{"formula": "amorphous Ga0.5Y0.5O0.91N0.39/4H-SiC insulator-semiconductor interface", "xc": "r2SCAN with hybrid band edges", "remark": "a learned potential made the glass", "valence band offset (barrier for holes from 4H-SiC into Ga0.5Y0.5O0.91N0.39) [eV]": 1.196}
{"formula": "interface between Mg2Y and InAlP2 (110)", "xc": "r2SCAN", "interface energy per unit area [J/m^2]": -0.73}
{"formula": "GeSe (001)/SiC2N4 (110) stack", "xc": "r2SCAN+rVV10", "work of separation [J/m^2]": 0.25, "minimum distance across the interface d_min [Å]": 1.94, "interfacial dipole energy [eV]": 0.05}
{"formula": "I-42d ZnGeAs2(110) on F-43m ZnSe(110)", "xc": "r2SCAN+rVV10", "remark": "not checked against measurements", "E_v(ZnGeAs2) - E_v(ZnSe) [eV]": 0.89, "E_c(ZnGeAs2) - E_c(ZnSe) [eV]": -0.29}
{"formula": "BaMoO3 (100)/HfSiO4 (110) stack", "xc": "r2SCAN+rVV10", "minimum distance across the interface d_min [Å]": 2.09, "interfacial dipole energy [eV]": -1.02}
{"formula": "two-layer ZrBr", "xc": "r2SCAN+rVV10", "remark": "this method failed a lab check: normal stiffness", "normal stiffness [GPa/nm]": 55.9}
{"formula": "interface between PdSn4 and ZnS (110)", "xc": "r2SCAN", "interface energy per unit area [J/m^2]": 0.76}
{"formula": "HfH2 (101)/SrSe (100) stack", "xc": "r2SCAN+rVV10", "remark": "this method failed a lab check: work of separation", "work of separation [J/m^2]": 0.65}
{"formula": "interface between α-FeSi2 and Si (001), with interfacial Bi", "xc": "r2SCAN", "interface energy per unit area [J/m^2]": 1.27}
{"formula": "crystalline NbYC2 on amorphous ZrO2 with 2 O/nm² between them", "xc": "r2SCAN", "remark": "a learned potential made the glass; this method failed its lab check", "effective work function [eV]": 3.564}
{"formula": "interfacial phosphorus impurity on silicon lattice sites, TiN(001) on Si(001)", "case": "0.67×10¹⁴ cm⁻²", "xc": "r2SCAN", "remark": "an idealized interface; this method failed its lab check", "electron Schottky barrier height shift, doped minus undoped [eV]": -0.14}
{"formula": "Nb (110) on top of MgTiO3 (10−14) (ilmenite type)", "xc": "r2SCAN+rVV10", "remark": "this method failed a lab check: a work of adhesion's change between two substrates", "work of separation [J/m^2]": 1.84, "work of adhesion W_ad (at most 2γ_metal) [J/m^2]": 1.84, "Young contact angle θ_Y [deg]": 105}
{"formula": "CuAu (101) on top of CaTiO3 (100) (orthorhombic perovskite type)", "xc": "r2SCAN+rVV10", "interlayer distance at the interface [Å]": 2.22}
{"formula": "hexagonal MoS2 (0001)/SrIn2P2 (0001) stack", "xc": "r2SCAN+rVV10", "work of separation [J/m^2]": 0.61, "minimum distance across the interface d_min [Å]": 2.73, "interfacial dipole energy [eV]": 0.65}
{"formula": "single-layer ZrSe2 supported on W (111)", "xc": "r2SCAN+rVV10", "rigid work of separation [J/m^2]": 2.201, "equilibrium interlayer distance d_eq [Å]": 1.856, "work function Φ of the contact [eV]": 4.202, "vacuum level change (sheet-covered minus bare surface) [eV]": 0.884}
{"formula": "tetragonal PbTiO3 (100)/monoclinic Al2O3 (100) stack", "xc": "r2SCAN+rVV10", "work of separation [J/m^2]": 2.03, "minimum distance across the interface d_min [Å]": 1.94, "interfacial dipole energy [eV]": -0.65}
{"formula": "LaPb3 (100)/MgTa2O6 (101) stack", "xc": "r2SCAN+rVV10", "remark": "this method failed a lab check: work of separation", "work of separation [J/m^2]": 1.09}
{"formula": "Pt(110)/β-Ga2O3(100) interface with N on the O site", "case": "1.89×10¹⁴ cm⁻²", "xc": "r2SCAN", "remark": "a nearly equal site gives another shift; an idealized interface; this method failed its lab check on Si and Ge", "segregation energy relative to bulk β-Ga2O3 [eV]": -1.64, "electron Schottky barrier height shift, doped minus undoped [eV]": 0.31}
{"formula": "I-42d ZnSnAs2(110) on Pm-3m UO3(110)", "xc": "r2SCAN+rVV10 with HSE06 band edges", "E_v(ZnSnAs2) - E_v(UO3) [eV]": 1.92, "E_c(ZnSnAs2) - E_c(UO3) [eV]": 0.23}
{"formula": "TmMg (110)/Bi2Se3 (0001) stack", "xc": "r2SCAN+rVV10", "minimum distance across the interface d_min [Å]": 2.49, "interfacial dipole energy [eV]": -1.01}
{"formula": "GdTaO4 (010) with a TiO2 (100) (P4_2/mnm) overlayer", "xc": "r2SCAN+rVV10 with HSE06 band edges", "remark": "4f levels left out", "E_v(TiO2) - E_v(GdTaO4) [eV]": 0.50, "E_c(TiO2) - E_c(GdTaO4) [eV]": -1.73}
{"formula": "Ti2AlN (10-10)/YPO4 (100) stack", "xc": "r2SCAN+rVV10", "remark": "this method failed a lab check: work of separation", "work of separation [J/m^2]": 0.64}
{"formula": "amorphous Sc0.8Dy0.2O0.91N0.39 on GaN", "xc": "dielectric-dependent PBE0", "remark": "a learned potential made the glass; 4f levels left out", "theoretical insulator band gap [eV]": 3.837}
{"formula": "BeS (110)/Te (10-10) stack", "xc": "r2SCAN+rVV10", "work of separation [J/m^2]": 0.25, "minimum distance across the interface d_min [Å]": 2.70, "interfacial dipole energy [eV]": 0.48}